First-principles data

With MGGAC, we obtain for ordered Cd₀.₇₅Zn₀.₂₅Se₀.₇₅Te₀.₂₅ [Cm] an electron effective mass of 0.16 electron masses. Calculations on TiZnIn₂ [P4/mmm] (on the lattice of ScZnIn2) with rMS-RPBEl (remark: doubtful) yield a mean Fermi velocity of 5.403 10⁵ m/s. Calculations on rock-salt BaTe [Fm-3m] (+1.5% biaxial strain in the (001) plane, other dimensions held) with LDA yield an energy relative to the unstrained cell of 5.671 meV/atom and a mean in-plane stress, positive in tension of 1.444 GPa. With PBEsol, we obtain for Mo₅RhAl₂ [P-4m2] a density of states within about 0.2 eV of the Fermi level of 0.738 states/eV per atom, a shear modulus (Hill average) of 103.5 GPa, a Young's modulus (Hill average) of 270.8 GPa, an elastic constant C11 of 409.9 GPa, an elastic constant C12 of 155.4 GPa and an elastic constant C13 of 140.5 GPa. With vdW-DF3-opt1, we obtain for NaCl-type MgTe a theoretical band gap of 0.48 eV. Experiment gives MgTe (phase not stated) a band gap of 3.49 eV. With PET-OMat-S+D3(BJ) (machine-learned potential), we obtain for CsAuBr₂ [C2/m] a highest zone-centre vibration of the computed cell of 243.4 cm⁻¹. With PBEsol, we obtain for Ta₂Mo [C2/m] (remark: doubtful: it relaxed to a cell whose proportions differ from the given one's by over 8%) a resistivity from phonons at 300 K (in the basal plane) of 8.917 μΩ cm, a resistivity from phonons at 300 K (along c) of 15.06 μΩ cm, an electron-phonon coupling constant λ of 0.594 and an electrons' mean free path at 300 K of 7.553 nm. With HSE06, we obtain for NaAgHgGeSSe₃ [P1] (-1% biaxial strain in the (010) plane) a longest distance from S to its first shell of neighbours of 2.670 Å and a strain normal to the (010) plane of 1.246 %. With r²SCAN, we obtain for GaB₂P₂Sb [P3m1] an electron effective mass of 0.33 electron masses. Calculations on InGa₄AlP₆ [P3m1] with HSE06 yield a formation energy of -0.51 eV per atom. With DD-r2SCANH, we obtain for cubic BAs [F-43m] (+2% biaxial strain in the (110) plane) a theoretical band gap of 1.71 eV. Experiment gives unstrained BAs (zincblende, F-43m) a band gap of 1.82 eV. Calculations on HfSH₂ [Pmn2₁] with PBEsol yield a lowest optical phonon at the zone centre (negative if imaginary) of 113.0 cm⁻¹. Calculations on PdAu [C2/m] with HSE12s yield a volume of 16.2 Å³ per atom. Calculations on TiZrGe [I4/mmm] with PBEsol yield a volume of 17.8 Å³ per atom. With HSE06, we obtain for Ca₃SeC₃ [P-6m2] (-2.25% uniaxial strain along [0001], other dimensions held) a mean distance to the nearest neighbour of 2.111 Å, a shortest distance from Se to its first shell of neighbours of 2.939 Å and a longest distance from Se to its first shell of neighbours of 2.939 Å. Calculations on Na₂GeBr₃Cl [Amm2] with PBEsol (remark: doubtful) yield an electron effective mass of 0.68 electron masses. Calculations on HfZrCu2 [P4mm] with optB88-vdW yield a formation energy of -0.17 eV per atom. Calculations on Pd2AuSn2 [C2/m] with r²SCAN yield a density of states within about 0.4 eV of the Fermi level of 0.294 states/eV per atom. Calculations on La2RhTe [R-3m] with r²SCAN yield a formation energy of -1.29 eV per atom. With r²SCAN, we obtain for SrPb₂F₆ [Immm] a volume of 16.9 Å³ per atom. With PET-MAD-S 1.6 (machine-learned potential), we obtain for As₂Te₅ [Fdd2] a volume of 42.7 Å³ per atom. With PET-OMat-S (machine-learned potential), we obtain for Hf₂CSi [Pmn2₁] a shear modulus (Hill average) of 73.67 GPa, a Young's modulus (Hill average) of 185.7 GPa, a Poisson's ratio (Hill average) of 0.260, a longitudinal speed of sound in a polycrystal of 4.725 km/s, a transverse speed of sound in a polycrystal of 2.690 km/s and an elastic Debye temperature of 351.9 K. With PET-OMAD-S (machine-learned potential), we obtain for Ti2PdAgAl2 [P-6m2] a bulk modulus of 129 GPa. Calculations on LaCdGa₂Al [I-4m2] with BEEF-vdW yield a theoretical band gap of 0.00 eV. Calculations on MgSbO₂F [P2₁/m] (+2% uniaxial strain along [001], other dimensions held) with HSE06 yield a theoretical smallest direct gap of 4.815 eV. With r²SCAN, we obtain for BaPdRhGe₂ [I-4m2] a resistivity times mean free path, ρλ (along c) of 32.17 10⁻¹⁶ Ω m². Calculations on Rb₂LiIrI₆ [P-3m1] (at 1 GPa) with RS-DDH yield a theoretical smallest direct gap of 3.364 eV. Calculations on LaAu₄Zn [F-43m] with PBEsol yield a formation energy of -0.41 eV per atom. With PBEsol, we obtain for Mo₄Pt₃Ir [Cmm2] a density of states within about 0.2 eV of the Fermi level of 0.571 states/eV per atom, a shear modulus (Hill average) of 177.8 GPa, a Young's modulus (Hill average) of 448.8 GPa, a Poisson's ratio (Hill average) of 0.262, a longitudinal speed of sound in a polycrystal of 5.815 km/s and a transverse speed of sound in a polycrystal of 3.300 km/s. With PBEsol, we obtain for Ga₃Al₄As₇ [I-4m2] (remark: doubtful) a mean electronic relative permittivity of 11.11, a mean lattice thermal conductivity at 300 K of 29.45 W/(m K), a lattice thermal conductivity across the c axis at 300 K of 34.23 W/(m K), a mean lattice thermal conductivity at 300 K with a single isotope of each element of 29.72 W/(m K) and a long-wavelength refractive index (mean over directions) of 3.333. Calculations on KAlS₂ [I-42d] with r²SCAN yield a lowest optical phonon at the zone centre (negative if imaginary) of 72.62 cm⁻¹, a mean electronic relative permittivity of 3.703, a long-wavelength refractive index (mean over directions) of 1.924 and a birefringence (extraordinary less ordinary index) of -0.050. With r2SCAN+rVV10, we obtain for Li₄Sr₃SnGeN₆ [Cm] (remark: doubtful: it includes the strain energy of another functional's geometry) a formation energy of -0.73 eV per atom.